According to PBEsol (partly with r²SCAN force constants) + T-matrix and Boltzmann transport, B replacing Ga (B_Ga) in rhombohedral ZnInGaO4 (indium gallium zinc oxide) (R3m) (ordered model, q = +2, B relaxed off-site, without phonon–carrier scattering, n_def = 1×10²⁰ cm⁻³) (remark: the same calculation in r2SCAN missed its lab check on dopants that give free carriers; the defect's scattering is probably a little low; the real, disordered material conducts heat much less well) has a mean phonon-defect scattering rate from the force-constant change alone (0.5 THz) of 0.086 ns⁻¹.
According to PBEsol (partly with r²SCAN force constants) + T-matrix and Boltzmann transport, Na replacing C (Na_C) in β-silicon carbide (charge state +2, 1 unpaired electron, off-center Na, free-carrier scattering neglected, defect concentration 1×10²⁰ cm⁻³) (remark: the same calculation in r2SCAN missed its lab check on dopants that give free carriers; the defect's scattering is probably a little low; leaves out scattering by the defect's spin or reorientation; from a small supercell, whose images affect the defect strongly; rough, as an atom is too loosely held to be harmonic) has a mean phonon-defect scattering rate from the force-constant change alone (2 THz) of 0.91 ns⁻¹, a mean phonon-defect scattering rate from the force-constant change alone (3 THz) of 8.2 ns⁻¹, a mean phonon-defect scattering rate from the force-constant change alone (4 THz) of 190 ns⁻¹, a mean phonon-defect scattering rate from the force-constant change alone (6 THz) of 140 ns⁻¹, a mean phonon-defect scattering rate from the force-constant change alone (8 THz) of 150 ns⁻¹ and a mean phonon-defect scattering rate from the force-constant change alone (12 THz) of 150 ns⁻¹.
At the PBEsol (partly with r²SCAN force constants) + T-matrix and Boltzmann transport level, Fe in an interstitial position (Fe_i) in wurtzite aluminum nitride (q = +3, S = 1/2, n_def = 1 × 10²⁰ cm⁻³, no scattering by free electrons or holes) (remark: the same calculation in r2SCAN missed its lab check on dopants that give free carriers; the defect's scattering is probably a little low; leaves out scattering by the defect's spin or reorientation) shows a mean phonon-defect scattering rate from the force-constant change alone (2 THz) of 0.29 ns⁻¹, a mean phonon-defect scattering rate from the force-constant change alone (3 THz) of 1.8 ns⁻¹, a mean phonon-defect scattering rate from the force-constant change alone (4 THz) of 7.8 ns⁻¹, a mean phonon-defect scattering rate from the force-constant change alone (6 THz) of 110 ns⁻¹, a mean phonon-defect scattering rate from the force-constant change alone (8 THz) of 140 ns⁻¹ and a mean phonon-defect scattering rate from the force-constant change alone (12 THz) of 220 ns⁻¹.
At the HSE06 (partly with r²SCAN force constants) + T-matrix and Boltzmann transport level, As replacing O (As_O) in bixbyite indium oxide (Ia-3) (charge state +3, off-site As (interstitial–vacancy-like), free-carrier scattering neglected, defect concentration 1×10²⁰ cm⁻³) (remark: the same calculation in r2SCAN missed its lab check on dopants that give free carriers; the defect's scattering is probably a little low) shows a mean phonon-defect scattering rate from the force-constant change alone (0.5 THz) of 0.33 ns⁻¹, a mean phonon-defect scattering rate from the force-constant change alone (1 THz) of 6.9 ns⁻¹, a mean phonon-defect scattering rate from the force-constant change alone (1.5 THz) of 83 ns⁻¹, a mean phonon-defect scattering rate from the force-constant change alone (2 THz) of 200 ns⁻¹, a mean phonon-defect scattering rate from the force-constant change alone (3 THz) of 180 ns⁻¹ and a mean phonon-defect scattering rate from the force-constant change alone (4 THz) of 170 ns⁻¹.